Computed values

1. Rh2LuCa (P4/mmm): GGA-PBEsol volume 19 Å^3/atom
2. GaCuNiPd (I-4m2): HSE12 volume 13 Å^3/atom
3. ordered In0.25Al0.75N (R3m): r²SCAN+D3(BJ) volume 12 Å^3/atom
4. InAu3Sc4 (R-3m), under 4.5 GPa: HSE volume 19 Å^3/atom